HSE06 ΔSCF on r²SCAN+rVV10 geometries gives an N atom (in C6H18HfN3; bonded to 2 C and Hf; one of 2 alike) of the adsorbed product of the step Hf(NMe2)4 → Hf(NMe2)3* + NMe2* on clean GaAs(110) slab (at a coverage of 0.74/nm²) (remark: not checked against measurements; the product may have lower forms) a N 1s core-level shift with respect to N bound to 2 C and Hf in gas-phase Hf(NMe2)4 of 0.19 eV.